First-principles data

PBEsol ΔSCF on r²SCAN+rVV10 geometries run on bare Pd(111), surface Pd atom (bonded to H and 9 Pd, and to Si of the adsorbate; 0.1 Å above the adsorbate-free surface's top heavy atom) beside reacted SiH4 (split into SiH (on Pd) and 3 × H (on Pd)), coverage 0.95 per nm² (remark: its lab check passed, but had no case like this; other products may be lower) finished: Pd 3d5/2 BE (vs. EF, one-point calibration to experiment) = 335.95 eV, Pd 3d5/2 chemical shift referenced to the substrate's own Pd 3d5/2 line = 0.86 eV